Calculated properties

* Ta2SbO6F3 (space group I222): GGA-PBEsol net moment 0.00 μB per atom
* monoclinic Mo$_{4}$Cr$_{4}$Mn$_{4}$Si$_{23}$ (space group C2, no. 5), (26$\bar{1}$) slab, ISPIN = 1: r²SCAN (remark: may be polar) surface energy 2.05 J/m²
* monoclinic Pb$_{7}$HgAl$_{16}$Se$_{16}$S$_{16}$ (space group P2, no. 3): HSEsol density 4.75 g/cm³
* monoclinic Mn$_{5}$AlB$_{6}$ (space group P2$_{1}$/m, no. 11): r²SCAN shear modulus 176 GPa, Young's modulus 418 GPa
* Heusler Co$_{2}$TiSn, (110) slab: RPBE (remark: on (110), nearest to Co and Ti) barrier to splitting gaseous NH3 in RPBE 0.14 eV, barrier to splitting adsorbed NH3 in RPBE 0.90 eV, transition-state energy for splitting NH3 in RPBE 0.14 eV
* triclinic Ba$_{6}$Ca$_{2}$La$_{6}$AgW$_{6}$O$_{36}$ (space group P$\bar{1}$, no. 2), element: O: r2SCAN+U+rVV10 energy of a vacancy of O in a face 3.35 eV
* tetragonal Ag$_{2}$BeSiTe$_{4}$ (space group I$\bar{4}$, no. 82), H$_{\mathrm{i}}$ center: the study of a defect (r2SCAN, against HSE06's band edges) defect's formation energy in mid-gap, under the growth that favours it 1.63 eV
* Nb3Re2Sn2 (space group I4/mmm): r²SCAN bulk modulus 151 GPa
* triclinic K$_{5}$Pb$_{3}$CuI$_{12}$ (space group P1, no. 1): HSEsol volume 46.1 Å³ per atom
* rhombohedral Ni$_{4}$Ga$_{3}$Si (space group R3, no. 146), slab: large: r²SCAN (remark: −0.74 eV on another face) adsorption energy of H less that of CH3 by r2SCAN -1.02 eV
* monoclinic LiAgGa$_{2}$O$_{4}$ (space group Pc, no. 7), (001) slab: r²SCAN surface energy 1.20 J/m²
* orthorhombic Al$_{3}$BC (space group Pnma, no. 62), (011) slab: r²SCAN surface energy 1.67 J/m²
* YTiO2N (space group P212121): r²SCAN energy of formation -3.00 eV per atom
* cubic SrAcAlTiO$_{6}$ (space group F$\bar{4}$3m, no. 216): HSE net moment 0.00 μB per atom
* hexagonal La2O3 (space group P-3m1), (01-11) surface: r2SCAN+rVV10 surface energy 0.94 J/m²
* monoclinic MoRe$_{7}$Al$_{4}$ (space group Cm, no. 8): r²SCAN density 14.55 g/cm³, energy above competing phases 12 meV/atom, cohesive energy 6.36 eV/atom, states at Fermi level 0.44 per eV per atom
* LaMgSiO4F (space group C2/c): r2SCAN+U ΔSCF, scaled to measurement energy of Ce³⁺'s lowest 4f-5d absorption 4.13 eV, energy of Ce³⁺'s 5d-4f emission 3.76 eV
* SnGeO2F4 (space group P-1), (001) surface: r2SCAN+rVV10 semilocal ionisation energy 10.66 eV, semilocal electron affinity 7.17 eV
* monoclinic ZnGaAl$_{2}$SiN$_{5}$ (space group P2$_{1}$, no. 4): HSE energy of formation -1.06 eV per atom
* cubic K$_{2}$Sn$_{2}$O$_{3}$ (space group I2$_{1}$3, no. 199): r2SCAN+rVV10 shear modulus 21 GPa, Young's modulus 50 GPa
* Hf4ZnBi2 (space group I4/mmm): r2SCAN+rVV10 energy of formation -0.19 eV per atom
* orthorhombic OsIr (space group Pmma, no. 51): r²SCAN energy of formation 0.03 eV per atom
* rhombohedral Hf$_{3}$TaGaC$_{3}$ (space group R3m, no. 160): r²SCAN bulk modulus 191 GPa
* cubic Co$_{4}$SnS$_{8}$ (space group F$\bar{4}$3m, no. 216): r²SCAN density 4.39 g/cm³, energy above competing phases 48 meV/atom, cohesive energy 3.99 eV/atom